formula & system & theory & remark & ΔG⦵ at 25 °C [kJ/mol] \\
\hline
aqueous conversion of [Zr(C3H6NO2)(OH)3(H2O)] (octahedral, singlet, ligand bound by 1 amine N and 1 carboxyl O) to [Zr(C3H7NO2)(OH)4(H2O)] (octahedral, singlet, ligand bound by 1 carboxyl O, protonated at amine N) & balanced by liquid water; ligand, in any protonation state: L-alaninate & ωB97M-V/SMD//B3LYP-D4 with 12 explicit outer waters and a learned potential's vibrations & not checked against measurements; unsure by about 10 kJ/mol & 11.0 \\
the aqueous conversion of [Ga(C4H3O6)(H2O)3] (octahedral, singlet, ligand bound by 1 alcohol O and 2 carboxyl O, protonated at alcohol O) to [Ga(C4H4O6)(OH)(H2O)2] (octahedral, singlet, ligand bound by 1 alcohol OH and 2 carboxyl O, protonated at alcohol O and coordinated alcohol O) & balanced by liquid water; ligand, in any protonation state: L-tartrate & ωB97M-V/SMD//B3LYP-D4 with no outer waters & not checked against measurements & 7.6 \\
aqueous conversion of [La(HO2)3(H2O)3] (roughly tricapped trigonal prismatic, singlet, ligand bound by 3 O and 3 OH, protonated at coordinated O ×3) to [La(HO2)3(H2O)3] (dodecahedral, singlet, ligand bound by 3 O and 2 OH, protonated at O and coordinated O ×2) & ligand, in any protonation state: peroxide & PBE0-D3(BJ)/SMD//B3LYP-D4 with no outer waters & not checked against measurements & 16.8 \\
the aqueous conversion of [Ce(NH2O)(H2O)6]²⁺ (distorted dodecahedral, doublet, ligand bound by 1 O on N and 1 amine N) to [Ce(NH2O)(H2O)7]²⁺ (capped square antiprismatic, doublet, ligand bound by 1 O on N and 1 amine N) & balanced by liquid water; ligand, in any protonation state: hydroxylamine & LC-ωPBE-D3(BJ)/SMD//B3LYP-D4 with no outer waters & not checked against measurements & 6.6 \\
aqueous conversion of [As(C3H2O4)(OH)4]⁻ (trigonal bipyramidal, singlet, ligand bound by 1 carboxyl O) to [As(C3H3O4)(OH)5]⁻ (octahedral, singlet, ligand bound by 1 carboxyl O, protonated at carboxyl O) & balanced by liquid water; ligand, in any protonation state: malonate & r2SCAN-D4/SMD//B3LYP-D4 with no outer waters & not checked against measurements & 12.8 \\
aqueous conversion of [AgCl(H2O)2] (distorted T-shaped, singlet) to [AgCl(H2O)] (linear, singlet) & balanced with H2O(l) & PBE0-D3(BJ)/SMD//B3LYP-D4 with no outer waters & not checked against measurements & -5.6 \\
the aqueous conversion of [Cu(C3H6NO3)(H2O)2] (distorted seesaw, singlet, ligand bound by 1 alcohol OH and 1 amine N, protonated at coordinated alcohol O) to [Cu(C3H6NO3)(H2O)3] (tetrahedral, singlet, ligand bound by 1 amine N, protonated at alcohol O) & balanced by liquid water; ligand, in any protonation state: L-serinate & LC-ωPBE-D3(BJ)/SMD//B3LYP-D4 with no outer waters & not checked against measurements; a structure keeps a stray imaginary mode & 19.0 \\
aqueous conversion of [In(C2HO4)(H2O)6]²⁺ (pentagonal bipyramidal, singlet, ligand bound by 1 carboxyl O, protonated at carboxyl O) to [In(C2HO4)(H2O)4]²⁺ (octahedral, singlet, ligand bound by 2 carboxyl O, protonated at carboxyl O) & balanced by liquid water; ligand, in any protonation state: oxalate & ωB97M-V/SMD//B3LYP-D4 with no outer waters & not checked against measurements & -18.1 \\
aqueous conversion of [La(NH3)(OH)(H2O)7]²⁺ (tricapped trigonal prismatic, singlet) to [La(NH3)(OH)(H2O)5]²⁺ (pentagonal bipyramidal, singlet) & balanced with H2O(l) & ωB97M-V/SMD//B3LYP-D4 with no outer waters & not checked against measurements & -10.6 \\
aqueous conversion of C2H8O7P2 (singlet, closed by a hydrogen bond from an acidic OH to another of its oxygens, protonated at alcohol O and phosphoryl O ×4) to C2H8O7P2 (singlet, protonated at alcohol O and phosphoryl O ×4) & ligand, in any protonation state: 1-hydroxyethane-1,1-diphosphonate & ωB97M-V/SMD//B3LYP-D4 with no outer waters & not checked against measurements & 6.8 \\
aqueous conversion of [Ni(C4H13N3)(H2O)3]²⁺ (octahedral, triplet, ligand bound by 3 amine N) to [Ni(C4H13N3)(H2O)2]²⁺ (square pyramidal, triplet, ligand bound by 3 amine N) & balanced by liquid water; ligand, in any protonation state: diethylenetriamine & r2SCAN-D4/SMD//B3LYP-D4 with no outer waters & not checked against measurements & 17.0 \\
aqueous conversion of [CoCl3(OH)(H2O)2]⁻ (octahedral, singlet) to [CoCl3(OH)]⁻ (tetrahedral, quintet) & balanced with H2O(l) & r2SCAN-D4/SMD//B3LYP-D4 with no outer waters & not checked against measurements; a closed shell was kept, though an open one is lower & -53.8 \\